DFT results

Calculations on the reaction C4H9S* + H2 → BuSH + H* at a full inhibitor layer of butanethiol (bound by BuSH + OH* → C4H9S* + H2O; 4.1 per nm²) on amorphous WO3 slab with a surface OH density of 4.1 per nm², modeling the native oxide on tungsten (1.46 nm² cell) with r2SCAN+rVV10 (remark: one patch of a glass that a learned potential made) yield a newly formed H-W bond length in the product of 1.73 Å.